Cs2K2Mg3F10 (No. 139), wavelength: 589 by HSE06 with independent particles, at long wavelengths → long-wave refractive index by independent particles on HSE06's bands 1.47, long-wave birefringence by independent particles on HSE06's bands 0.002